Computed values

Y2ScZrP4 (space group P2/m, monoclinic)
functional: r2SCAN
B0: 106 GPa

V2P (space group P-62m, hexagonal)
functional: r2SCAN
ρλ product along the least favorable axis: 65.4 ×10⁻¹⁶ Ω m²

Ta4CuGaC2 (space group P-6m2, hexagonal)
functional: r2SCAN
C_abs/V of a small sphere in water (400–700 nm): 13 μm²/μm³
C_abs/V of a small sphere in water (700–1350 nm): 3.9 μm²/μm³

Cu2AuGe (space group Pnma, orthorhombic)
functional: r2SCAN
ΔEf: 0.07 eV atom⁻¹

CaRh4Ga6 (space group P-6m2, hexagonal)
functional: r2SCAN
average Bader volume of Ca: 13.3 Å^3
average Bader volume of Rh: 19.9 Å^3
average Bader volume of Ga: 14.3 Å^3

Sr2Bi2Ti2OF2 (space group I4/mmm, tetragonal)
functional: HSE06
theoretical band gap: 0.00 eV

Y4W2Si3C3 (space group C2/c, monoclinic)
functional: r2SCAN
ΔEf: -0.54 eV atom⁻¹

C12H14Br2N2O4Zn (space group P-1)
functional: r2SCAN+rVV10
N 2p orbital occupancy per atom: 2.4
VBM-referenced center of mass of the occupied N 2p partial DOS: -6.71 eV
H 1s orbital occupancy per atom: 0.7
VBM-referenced center of mass of the occupied H 1s partial DOS: -5.89 eV
Zn 3d orbital occupancy per atom: 10
VBM-referenced center of mass of the occupied Zn 3d partial DOS: -5.14 eV